At the PET-OMat-S (machine-learned potential) level, Pb2STe (Fddd) (I-4m2 order) shows an energy relative to the I41/amd order of 0.000 meV/atom.